Calculations on the reaction OH(surface) + 1/2 F2(g) → F(surface) + 1/2 O2(g) + 1/2 H2(g) on amorphous HfO2 with an initial OH coverage of 6.7 nm⁻², after substitution of 1.7 OH/nm² by F (periodic surface cell, 1.20 nm² in area) with r²SCAN+rVV10 (remark: not checked against measurements; one patch of a glass that a learned potential made) yield a mean energy change of the reaction on going from zero to this coverage of -0.95 eV.
Calculations on the reaction HCl(g) → HCl(surface, split or whole) on HCl-adsorbed a-Al2O3 (9.9 HCl/nm², initially bare surface) (periodic surface cell, 1.11 nm² in area) with (RPA+rSE)@PBEsol//r²SCAN+rVV10 (remark: not checked against measurements; a rebuilt layer, which a real surface needn't reach; one patch of a glass that a learned potential made) yield a mean energy change of the reaction on going from zero to this coverage of -0.98 eV.
With r²SCAN+rVV10, we obtain for the reaction Br(g) → Br(surface) on Br/Cu(110) with 5.6 Br atoms nm⁻² adsorbed on the originally clean surface (periodic surface cell, 0.72 nm² in area) (remark: this method missed its lab check) a mean energy change of the reaction on going from zero to this coverage of -3.58 eV.
Calculations on the reaction O(surface) + Br2(g) → 2 Br(surface) + 1/2 O2(g) on initially bare wurtzite ZnO(10-10) after substituting 2 Br for each of 0.7 O per nm² (periodic surface cell, 1.34 nm² in area) with rev-vdW-DF2//r²SCAN+rVV10 (remark: not checked against measurements) yield a mean energy change of the reaction on going from zero to this coverage of -0.96 eV.
Calculations on the reaction H(g) → H(surface) on H/Al(110) with 1.1 H atoms nm⁻² adsorbed on the originally clean surface (periodic surface cell, 0.90 nm² in area) with RPBE//r²SCAN+rVV10 (remark: r2SCAN+rVV10 missed its lab check) yield a mean energy change of the reaction on going from zero to this coverage of -2.15 eV.
With RPBE//r²SCAN+rVV10, we obtain for the reaction H(surface) + HBr(g) → Br(surface) + H2(g) on Si(100)-(2×1), with one H on each dimer atom, after replacing 1.7 H per nm² by Br (1.18 nm² cell) (remark: r2SCAN+rVV10 missed its lab check on metals) a mean energy change of the reaction on going from zero to this coverage of -0.69 eV and a mean reaction energy between 0.8 nm⁻² and this coverage of -0.69 eV.
With HSE06//r²SCAN+rVV10, we obtain for the reaction OH(surface) + 1/2 Cl2(g) → Cl(surface) + 1/2 O2(g) + 1/2 H2(g) on α-cristobalite SiO2(101) with a single-silanol density of 4.9 nm⁻², after 4.9 nm⁻² of OH were swapped for Cl (periodic surface cell, 1.63 nm² in area) (remark: not checked against measurements) a mean energy change of the reaction on going from zero to this coverage of 1.83 eV.
With rev-vdW-DF2//r²SCAN+rVV10, we obtain for the reaction 1/2 F2(g) → F(surface) on AlN(10-10) surface carrying 8.6 adsorbed fluorine atoms per nm², with no adsorbates beforehand (periodic surface cell, 0.93 nm² in area) (remark: not checked against measurements; a rebuilt layer, which a real surface needn't reach) a mean energy change of the reaction on going from zero to this coverage of -4.12 eV and a mean reaction energy between 6.5 nm⁻² and this coverage of -3.91 eV.
Calculations on the reaction HCl(g) → HCl(surface, split or whole) on initially adsorbate-free monoclinic ZrO2(-111) after uptake of 10.5 HCl per nm² (periodic surface cell, 1.33 nm² in area) with HSE06//r²SCAN+rVV10 (remark: not checked against measurements; a rebuilt layer, which a real surface needn't reach) yield a mean energy change of the reaction on going from zero to this coverage of -0.77 eV and a mean reaction energy between 6.8 nm⁻² and this coverage of 0.02 eV.
Calculations on the reaction HBr(g) → Br(surface) + 1/2 H2(g) on Br/Ru(0001) with 7.9 Br atoms nm⁻² adsorbed on the originally clean surface (periodic surface cell, 0.76 nm² in area) with r²SCAN+rVV10 (remark: this method missed its lab check) yield a mean energy change of the reaction on going from zero to this coverage of -1.73 eV.
Calculations on the reaction NH2(surface) + HBr(g) → Br(surface) + NH3(g) on NH2/NH-bearing a-Si3N4 in a rearranged geometry after 3.4 NH2 → Br substitutions per nm² (periodic surface cell, 1.16 nm² in area) with HSE06//r²SCAN+rVV10 (remark: not checked against measurements; a rebuilt layer, which a real surface needn't reach; its edge-sharing tetrahedra may be unusually reactive; one patch of a glass that a learned potential made) yield a mean energy change of the reaction on going from zero to this coverage of -0.27 eV and a mean reaction energy between 2.6 nm⁻² and this coverage of -0.12 eV.
With rev-vdW-DF2//r²SCAN+rVV10, we obtain for the reaction HCl(g) → Cl(surface) + 1/2 H2(g) on Cl/Mo(110) with 7.2 Cl atoms nm⁻² adsorbed on the originally clean surface (periodic surface cell, 0.84 nm² in area) (remark: r2SCAN+rVV10 missed its lab check) a mean energy change of the reaction on going from zero to this coverage of -2.03 eV.
Calculations on the reaction 1/2 F2(g) → F(surface) on NiAl(110) surface carrying 1.1 adsorbed fluorine atoms per nm², with no adsorbates beforehand (periodic surface cell, 0.92 nm² in area) with rev-vdW-DF2//r²SCAN+rVV10 (remark: r2SCAN+rVV10 missed its lab check) yield a mean energy change of the reaction on going from zero to this coverage of -3.68 eV.
Calculations on the reaction HCl(g) → HCl(surface, split or whole) on originally adsorbate-free Ge(100) with buckled dimer rows in p(2×2) order, with 1.6 HCl nm⁻² added by adsorption (periodic surface cell, 1.28 nm² in area) with HSE06//r²SCAN+rVV10 (remark: r2SCAN+rVV10 missed its lab check on metals) yield a mean energy change of the reaction on going from zero to this coverage of -1.77 eV and a mean reaction energy between 0.8 nm⁻² and this coverage of -1.79 eV.
With r²SCAN+rVV10, we obtain for the reaction HF(g) → F(surface) + 1/2 H2(g) on InP(110) surface carrying 2.7 adsorbed fluorine atoms per nm², with no adsorbates beforehand (periodic surface cell, 1.47 nm² in area) (remark: this method missed its lab check on metals; a rebuilt layer, which a real surface needn't reach) a mean energy change of the reaction on going from zero to this coverage of -0.64 eV.
Calculations on the reaction O(surface) + Cl2(g) → 2 Cl(surface) + 1/2 O2(g) on initially bare rutile TiO2(110), after replacing 5.2 O per nm² by 2 Cl each (1.15 nm² cell) with RPBE//r²SCAN+rVV10 (remark: not checked against measurements; a rebuilt layer, which a real surface needn't reach; sensitive to the slab's thickness) yield a mean energy change of the reaction on going from zero to this coverage of 0.48 eV.